Calculated properties

amorphous InGaZnO4 of low density (5.24 g/cm³), O atom (neighbours Ga at 1.81 Å (which has 4 O), Zn at 1.99 Å (4 O), Zn at 2.05 Å (4 O), Zn at 2.06 Å (3 O); 2.8 Å from the defect) at an O vacancy holding one H (charge +1; as H on metal; the missing O was bonded to 1 Ga and 2 Zn; nearest metals Ga at 1.9 Å, Zn at 2.1 Å, Zn at 2.2 Å, Zn at 3.0 Å and Ga at 3.0 Å) / LAK on r²SCAN geometries (remark: such values missed their lab check; a learned potential made the glass; includes a lasting rearrangement of the glass) / oxygen-17 quadrupolar coupling C_Q: -2.60 MHz / electric field gradient asymmetry parameter: 0.78
methylated amorphous SiO2 with 2.8 Si-CH3/nm² and 1.4 OH/nm² (model of SiOCH), reaction O-H* + HfCp2Cl2 → O-Hf(C5H5)2Cl* + HCl (HfCp2Cl2 = dichlorobis(cyclopentadienyl)hafnium), 1.45 nm² cell, gas at 10 Pa / transition-state theory on rev-vdW-DF2//r²SCAN+rVV10 (remark: this method missed its lab check on sticking probabilities; one patch of a glass that a learned potential made; the slab may have a lower form) / Arrhenius activation energy at 250 °C, relative to the adsorbed state: 0.60 eV / log10 k_fwd (k_fwd in s⁻¹, adsorbed reactant) at 250 °C: 6.0 / log10 of the reverse rate constant in s⁻¹ at 250 °C: 8.1 / log10 of the fraction of impinging molecules that react at 250 °C: -5.5